DFT results

amorphous In-Ga-Zn oxide (In:Ga:Zn = 2:1:1), O atom (bonded to 2 In and 1 Ga; 3.04 Å from the defect) at an O vacancy holding one H (charge -1; as H on metal; the missing O was bonded to 1 In, 2 Ga and 1 Zn; nearest metals Ga at 1.6 Å, Ga at 1.6 Å, Zn at 2.1 Å, In at 2.1 Å and In at 3.7 Å); DFT (r2SCAN) (remark: not checked against measurements; a learned potential made the glass; it may ionize in a larger cell; metals trap two of the electrons, and in HSE06 such forms are almost never as stable as charge +1; without the cell's charged background, about 0.2 eV higher per unit of positive charge; with the core hole its sign may differ); O 1s binding energy shift in the initial-state approximation, relative to the O mean in the pristine film: -0.38 eV; initial-state O 1s core-level binding energy shift relative to the same atom in the defect-free structure: 0.07 eV
amorphous In-Ga-Zn-O (In:Ga:Zn = 1:1:2), O atom (bonded to 1 In, 1 Ga and 1 Zn; 3.04 Å from the defect) at interstitial H (charge -1; as H on metal; nearest metals Zn at 1.7 Å, In at 2.0 Å, In at 2.8 Å, Zn at 3.1 Å and Ga at 3.4 Å); DFT (r2SCAN) (remark: not checked against measurements; a learned potential made the glass; usually not the lowest form at this charge; without the cell's charged background, about 0.2 eV higher per unit of positive charge; with the core hole its sign may differ); O 1s binding energy shift in the initial-state approximation, relative to the O mean in the pristine film: -0.50 eV; initial-state O 1s core-level binding energy shift relative to the same atom in the defect-free structure: -0.17 eV